Computed values

K2Na2ThS4 [No. 12] was studied in DFT-HSE06, where its calculated smallest valence-to-conduction band gap at the same k-point equals 3.595 eV.

NaGaSe2 [No. 122] was studied in vdW-DF-cx, where its calculated smallest valence-to-conduction band gap at the same k-point equals 1.946 eV.